Calculated properties

[rVV10] Hf2VS4Te2 in C2/m, sheet, 1 layer: electron spin polarization in an energy window around EF = 80.02 %, largest on-site spin moment = 1.423 μ_B
[r2SCAN] Pd5Ag2Bi in C2/m, No. 12: lattice parameter a = 5.842 Å, cell parameter along the b axis = 5.842 Å, c lattice constant = 8.301 Å
[r2SCAN] Pd2NiAu3Sn6 (110) surface in C2/m, No. 12, 8.1 Å thick: DOS within ~0.2 eV of EF = 0.508 states/eV per atom
[PBEsol] RbKAgAs in P21/m, No. 11: average bond length from Ag to its 2 closest atoms = 2.520 Å
[r2SCAN] ordered Sn0.25Ge0.25Si0.5O2 in P1, No. 1: enthalpy of formation = -2.32 eV per atom
[HSE06] LaPt4Au8 in I4/mmm, No. 139: enthalpy of formation = -0.31 eV per atom
[PBEsol] PtPd5 in P-6m2: average volume per atom = 14.7 Å^3/atom
[HSE06+D3(BJ)] BiSb5Se6Te3 in Cm, sheet, 1 layer: calculated Eg (direct) = 1.389 eV
[PBEsol] parkerite-type Ni3Bi2Se2, Se(Bi)^{0} defect (site 1 of 2), 28-site supercell: DOS within ~0.4 eV of EF = 0.431 states/eV per atom
[vdW-DF3-opt2] Sr2CaV2O8 in Cm, No. 8 (remark: doubtful): direction-averaged hole mass mh (harmonic mean) = 2.535 m_e
[SevenNet-0+D3(BJ) (machine-learned potential)] SbSI in C2/m, Te substituting for I, 1 in 12: energy of substitution = 1.08 eV
[AM05] Ga4Al3P3As4 in R3m, No. 160: calculated largest energy gap near the Fermi level = 1.212 eV, calculated energy gap between occupied and unoccupied states = 1.212 eV
[r2SCAN] ordered Ba0.5Sr0.5Ge2Sb2 in P2/m, No. 10: average volume per atom = 29.6 Å^3/atom
[PBEsol] MgSn4Se5 in C2/m: average volume per atom = 25.4 Å^3/atom
[HSEsol+SOC] MgScAu2Si2 (11-20) surface in P-6m2, No. 187, 6.3 Å thick: WF = 4.39 eV
[PBEsol] In3Ga4Sb7 in P1, No. 1, V(Sb)^{0} defect (site 7 of 7), 28-site supercell: average nearest-neighbor outward relaxation at the defect site = -0.269 Å, largest host-atom relaxation distance = 1.306 Å
[HSE06] Sc2SbSe in P-6m2, No. 187 (remark: doubtful: it includes the strain energy of another functional's geometry): enthalpy of formation = -1.43 eV per atom
[v2-sregTM] FeCoPt2Ni3 in P2/m: magnetic moment = 1.04 μB/atom
[LDA] ScZr4Se8 in R-3m, No. 166, Zr(Se)^{0} defect (4-fold site), 26-atom supercell, referenced to the pure elements (remark: doubtful: it includes the strain energy of another functional's geometry): defect formation enthalpy ΔHf = 3.79 eV
[HSE12] CsNa2CuS2 in I4/mmm, No. 139: calculated band gap = 3.64 eV
[HISS] ordered ZnSe0.5Te0.5 (010) surface in Cm, No. 8, 10.4 Å thick: E_vac − E_CBM = 3.26 eV
[MACE-MPA-0 (machine-learned potential)] Cu2HgSiS4 in I-42m: K0 = 70 GPa
[vdW-DF2] TiNbCo4Al2 in P-4m2, No. 115, Ta(Nb) defect, 1/4 substitution: DOS within ~0.4 eV of EF = 0.856 states/eV per atom
[HSE06] La6In2GaGe in F222 (remark: doubtful: it includes the strain energy of another functional's geometry): mixing enthalpy with respect to Fmmm La3InGa and Fmmm La3InGe = -4.61 meV per atom